Relaxed structures from a DFT study of these cases:
- Mg in place of one Si atom 0.4 Å below the Sc-terminated ScSi(010) surface; axes c < a < b
- Mg in place of one Si atom 2.1 Å below the Sc-terminated ScSi(010) surface; axes c < a < b
- Mg in place of one Si atom 5.4 Å below the Sc-terminated ScSi(010) surface; axes c < a < b

They can include metastable forms, forms that only their symmetry keeps from distorting, and reference structures, such as a clean host or a free molecule. Many lattices were held, and may come from another functional. Learned potentials proposed many of the starting structures, and made any amorphous part.

A slab (1 Mg, 24 Sc and 23 Si atoms), relaxed in rev-vdW-DF2 with the first 16 atoms held:
48
Lattice="7.9506 0 0 -3.9753 7.3165 0 0 0 26.1" pbc="T T F"
Sc 1.988 2.744 5.5
Sc 5.963 2.744 5.5
Sc -1.988 6.402 5.5
Sc 1.988 6.402 5.5
Si 0 0.915 6.062
Si 3.975 0.915 6.062
Si 0 4.573 6.062
Si 3.975 4.573 6.062
Si 0 2.744 7.682
Si 3.975 2.744 7.682
Si 0 6.402 7.682
Si 3.975 6.402 7.682
Sc 1.988 0.915 8.244
Sc 5.963 0.915 8.244
Sc -1.988 4.573 8.244
Sc 1.988 4.573 8.244
Sc -0.002 2.745 10.43
Sc 3.973 2.742 10.43
Sc -0.002 6.402 10.431
Sc 3.973 6.402 10.428
Si 1.982 0.913 10.996
Si 5.964 0.912 10.997
Si -1.993 4.574 10.996
Si 1.989 4.574 10.997
Si 1.985 2.744 12.603
Si 5.961 2.744 12.603
Si -1.998 6.402 12.611
Si 1.993 6.402 12.612
Sc -0.002 0.92 13.2
Sc 3.973 0.909 13.169
Sc -0.003 4.578 13.169
Sc 3.973 4.568 13.2
Sc 1.983 2.743 15.347
Sc 5.958 2.743 15.347
Sc -1.99 6.401 15.374
Sc 1.98 6.401 15.374
Si 3.97 0.918 15.911
Si -0.005 4.567 15.91
Si -0.004 0.854 16.009
Si 3.97 4.631 16.009
Si -0.005 2.682 17.56
Si 3.97 2.803 17.559
Si -0.005 6.401 17.561
Sc 2.089 0.994 18.012
Sc 5.852 0.994 18.012
Sc -1.887 4.492 18.012
Sc 1.877 4.492 18.012
Mg 3.97 6.401 18.091

A slab (1 Mg, 24 Sc and 23 Si atoms), relaxed in rev-vdW-DF2 with the first 16 atoms held:
48
Lattice="7.9506 0 0 -3.9753 7.3165 0 0 0 26.1" pbc="T T F"
Sc 1.988 2.744 5.5
Sc 5.963 2.744 5.5
Sc -1.988 6.402 5.5
Sc 1.988 6.402 5.5
Si 0 0.915 6.062
Si 3.975 0.915 6.062
Si 0 4.573 6.062
Si 3.975 4.573 6.062
Si 0 2.744 7.682
Si 3.975 2.744 7.682
Si 0 6.402 7.682
Si 3.975 6.402 7.682
Sc 1.988 0.915 8.244
Sc 5.963 0.915 8.244
Sc -1.988 4.573 8.244
Sc 1.988 4.573 8.244
Sc -0.002 2.732 10.428
Sc 3.974 2.744 10.429
Sc -0.002 6.412 10.428
Sc 3.973 6.401 10.429
Si 1.986 0.914 11.001
Si 5.961 0.914 11.001
Si -1.973 4.572 10.999
Si 1.969 4.572 10.999
Si 1.972 2.74 12.615
Si 5.974 2.74 12.615
Si -1.977 6.404 12.615
Si 1.972 6.404 12.615
Sc 3.973 4.572 13.067
Sc -0.003 0.886 13.213
Sc 3.973 0.941 13.213
Sc -0.003 4.572 13.2
Sc 1.893 2.663 15.391
Sc 6.048 2.663 15.391
Sc -1.902 6.477 15.391
Sc 1.893 6.477 15.391
Mg 3.971 4.57 15.913
Si -0.004 0.824 15.988
Si 3.971 1 15.988
Si -0.005 4.57 15.985
Si -0.005 2.729 17.625
Si -0.005 6.41 17.625
Si 3.97 2.721 17.751
Si 3.971 6.419 17.751
Sc 1.983 0.912 18.083
Sc 5.958 0.911 18.083
Sc -1.969 4.57 18.083
Sc 1.959 4.57 18.083

A slab (1 Mg, 24 Sc and 23 Si atoms), relaxed in rev-vdW-DF2 with the first 16 atoms held:
48
Lattice="7.9506 0 0 -3.9753 7.3165 0 0 0 26.1" pbc="T T F"
Sc 1.988 2.744 5.5
Sc 5.963 2.744 5.5
Sc -1.988 6.402 5.5
Sc 1.988 6.402 5.5
Si 0 0.915 6.062
Si 3.975 0.915 6.062
Si 0 4.573 6.062
Si 3.975 4.573 6.062
Si 0 2.744 7.682
Si 3.975 2.744 7.682
Si 0 6.402 7.682
Si 3.975 6.402 7.682
Sc 1.988 0.915 8.244
Sc 5.963 0.915 8.244
Sc -1.988 4.573 8.244
Sc 1.988 4.573 8.244
Sc -0.017 2.743 10.434
Sc 3.989 2.744 10.434
Sc -0.002 6.402 10.429
Sc 3.973 6.402 10.429
Si 1.986 0.911 10.988
Si 5.96 0.911 11.023
Si -1.99 4.576 11.022
Si 1.985 4.576 10.989
Si 5.96 2.744 12.628
Si 1.985 6.349 12.608
Si -1.99 6.454 12.608
Mg 1.985 2.743 12.77
Sc -0.083 0.831 13.231
Sc 4.053 0.831 13.232
Sc -0.083 4.655 13.232
Sc 4.052 4.656 13.231
Sc 5.959 2.743 15.427
Sc -1.992 6.426 15.412
Sc 1.983 6.376 15.412
Sc 1.983 2.742 15.59
Si -0.016 0.909 16.001
Si 3.983 0.909 16.002
Si -0.016 4.576 16.001
Si 3.982 4.576 16
Si -0.024 2.742 17.687
Si 3.991 2.742 17.687
Si -0.004 6.401 17.68
Si 3.971 6.4 17.679
Sc 1.983 0.914 18.081
Sc 5.959 0.901 18.081
Sc -1.992 4.584 18.081
Sc 1.983 4.571 18.081
